Computed values

TASK gives interstitial O near the interface of amorphous HfO2 on monolayer WS2 (0.1 Å into the monolayer WS2 from interface 1, bonded to 1 S at charge 0, bonded to 1 H + 1 Hf at charge -2) (remark: one site in one model; a metastable level in HSE06; the defect moves or rebonds away from this site; the same calculation in HSE06 missed its lab check) an E(-1/-2) − Ev, 1L-WS2 of 0.15 eV.